Simulation summary

Calculations on Hf5Si3 (P63/mcm) with HSE06 yield a mean density of states in a window of roughly ±0.4 eV centred on E$_F$ of 0.365 states/eV per atom.
With PBEsol, we obtain for neutral V$_{\mathrm{Ga}}$ in Cr$_2$GaSe$_4$ (Fd-3m, cubic) (supercell size: 28 atoms) a mean outward relaxation of the nearest neighbours around the defect of -0.016 Å and a maximum host-atom displacement Δr$_{max}$ of 0.091 Å.
Calculations on NaLiN6 (P2/m) with r2SCAN yield a D$_{calc}$ of 1.948 g/cm^3, an average nearest-neighbor distance of 1.460 Å, an avg. distance from Li to its 6 NNs of 2.290 Å and an avg. distance from Na to its 6 NNs of 2.422 Å.
Calculations on Cs2LiAlCl6 (P-3m1) with PBEsol yield a formation energy from the elements of -1.9 eV per atom.
Calculations on Hf$_{\mathrm{Cd}}$ in hawleyite (CdS) (substitution level 1/16) with AM05 (remark: doubtful: the moment doesn't fit the electron count, so bands are partly filled on this k-mesh) yield a calculated largest energy gap near the Fermi level of 1.192 eV and a calculated E$_{gap}$ (HOMO-LUMO) of 0.000 eV. Experiment gives undoped CdS (sphalerite, F-43m) a band gap of 2.42 eV (298 K).
Calculations on Pt$_2$Ni$_3$Sn$_4$ (P3m1, trigonal) with r2SCAN yield a cell parameter a of 4.166 Å, a c of 10.44 Å, a D$_{calc}$ of 11.02 g/cm^3, an average nearest-neighbor distance of 2.573 Å and a smallest interatomic separation of 2.407 Å.
Calculations on Li3WO3F3 (R3) with HSE06 yield a calculated E$_g$ of 5.8 eV.
With HSE06+D3(BJ), we obtain for Sn$_{\mathrm{Bi}}$ in GeBiTe$_3$ (P-31m, trigonal) (substitution level 1/6) (remark: doubtful: it includes the strain energy of another functional's geometry) a ΔE$_{sub}$ of 0.1 eV.